* orthorhombic BaSrSnO4 (space group #36): SevenNet-l3i5 (machine-learned potential) mean atomic volume 16.3 A^3/atom
* rhombohedral ordered Ba2Si0.5Ge0.5 (space group #166): SevenNet-l3i5 (machine-learned potential) mean atomic volume 44.2 A^3/atom
* TaV3Pt4 (space group Fmm2): DFT (r2SCAN) mean atomic volume 14.6 A^3/atom
* Ca3ScNBiSb (space group C2/c): DFT (PBEsol) mean atomic volume 24.0 A^3/atom
* tetragonal AgAl2Cu2 (space group #83): SCAN+rVV10 mean atomic volume 13.4 A^3/atom
* tetragonal Al2ScCd (space group #139): DFT (PBEsol) mean atomic volume 18.3 A^3/atom
* Zr4Ru (space group R-3m): DFT (PBEsol) mean atomic volume 19.8 A^3/atom
* monoclinic ordered Ge0.5Sn0.5Se0.25S0.25Te0.5 (space group #6): PET-OMAD-S (machine-learned potential) mean atomic volume 25.7 A^3/atom
* TiRuIrSn (space group Imm2): hybrid DFT (HSE06) mean atomic volume 15.4 A^3/atom
* K2PbMoWO8 (space group R3m): GAM mean atomic volume 17.8 A^3/atom
* Ba2CaLa3Ge3Sn3 (space group C2): SevenNet-0 (machine-learned potential) mean atomic volume 32.0 A^3/atom
* orthorhombic Hf3Zr2TiGe3 (space group #38): DFT (r2SCAN) mean atomic volume 19.1 A^3/atom
* cubic Sb4SiS8 (space group #216): DFT (r2SCAN) mean atomic volume 25.8 A^3/atom
* trigonal BaLa2Co (space group #164): PET-OMat-S (machine-learned potential) mean atomic volume 37.5 A^3/atom
* tetragonal Co3PdNi3 (space group #107): DFT (r2SCAN) mean atomic volume 11.3 A^3/atom
* orthorhombic FeCu4Se2S2 (space group #42): MACE-MPA-0 (machine-learned potential) mean atomic volume 18.3 A^3/atom
* Mg3Lu4Co2 (space group P2/m): hybrid DFT (HSE06) mean atomic volume 22.7 A^3/atom
* monoclinic IrRhAl4 (space group #12): DFT (r2SCAN) mean atomic volume 14.0 A^3/atom
* monoclinic ordered In0.75Ga0.25As0.25Sb0.75 (space group #8): DFT (r2SCAN) mean atomic volume 32.0 A^3/atom
* orthorhombic SrLaVO4 (space group #63): DFT (PBEsol) mean atomic volume 13.1 A^3/atom
* monoclinic ordered Y4In1.5Ga0.5O (space group #6): DFT (PBEsol) mean atomic volume 24.9 A^3/atom
* monoclinic Sc2Fe3RuC2P2 (space group #8): PET-OMat-S (machine-learned potential) mean atomic volume 12.3 A^3/atom
* monoclinic InSiS3 (space group #12): PET-OMat-S+D3(BJ) (machine-learned potential) mean atomic volume 21.5 A^3/atom
* orthorhombic BiSbS2I2 (space group #31): r²SCAN+D3(BJ) mean atomic volume 30.6 A^3/atom
* monoclinic ordered ScSi1.5Ge1.5 (space group #12): DFT (PBEsol) mean atomic volume 17.0 A^3/atom
* trigonal ordered GaTe0.5Se0.5 (space group #156): rev-vdW-DF2 mean atomic volume 27.8 A^3/atom
* monoclinic BaGe3Te2Se2 (space group #6): DFT (PBEsol) mean atomic volume 27.6 A^3/atom
* tetragonal AgCd2TlS4 (space group #121): SOGGA mean atomic volume 24.5 A^3/atom
* orthorhombic Ta2MoCo5 (space group #47): DFT (PBEsol) mean atomic volume 12.3 A^3/atom
* triclinic Ge2ZrSnS2Se6 (space group #1): r²SCAN+rVV10 mean atomic volume 24.5 A^3/atom
* hexagonal K6AsBi (space group #187): DFT (r2SCAN) mean atomic volume 41.3 A^3/atom
* Y3Sc5C2N2S4 (space group Cm): hybrid DFT (HSE06) mean atomic volume 16.0 A^3/atom